Formula & System & Functional & Remark & Thermodynamic threshold (T = 0 K) [eV] \\
\hline
gas-phase dissociative electron capture by Pt(NH2)(2,4-pentanedionate) yielding Pt(NH2)⁻ and the neutral 2,4-pentanedionate radical & acac: acetylacetonato & B2GP-PLYP-D3(BJ)//ωB97X-D3(BJ) & not checked against measurements & 2.14 \\
gas-phase dissociative ionization e⁻ + SnMe3(NiPr2) → SnMe3⁺ + NiPr2 + 2 e⁻ & - & r²SCAN-D4//ωB97X-D3(BJ) & not checked against measurements & 8.74 \\